rock salt CsCl (Fm-3m)
functional: DFT-r2SCAN
K0: 14 GPa
lab value: CsCl (CsCl structure, Pm-3m): bulk modulus 18.27 GPa (298 K, from single-crystal elastic constants)

Zn2MgP2 (P6_3mc)
functional: DFT-r2SCAN
magnetization M: 0.00 μB per atom